According to BLYP, VHfO4 (Cmmm) has a formation energy from the elements of -3.04 eV per atom.

According to MACE-MPA-0+D3(BJ) (machine-learned potential), PbSiN2 (P3m1) has a formation energy from the elements of -0.27 eV per atom.

At the rev-vdW-DF2 level, CrCdO2 (P4/mmm) (remark: not the ground state) shows a formation energy from the elements of -1.22 eV per atom.

At the r²SCAN level, Al4PNS3 (P-6m2) shows a formation energy from the elements of -0.47 eV per atom.

According to GGA-PBE, Sn2PbBaO6 (P4/mmm) has a formation energy from the elements of -1.77 eV per atom.

At the SevenNet-0 (machine-learned potential) level, MgLaScO4 (I4mm) shows a formation energy from the elements of -2.99 eV per atom.

At the GGA-PBE level, Fe20W3C6 (Fm-3m) shows a formation energy from the elements of 0.03 eV per atom.

At the PET-OMat-S (machine-learned potential) level, SnZrH2 (Pmm2) (remark: doubtful: it relaxed to a cell whose proportions differ from the given one's by over 8%) shows a formation energy from the elements of -0.01 eV per atom.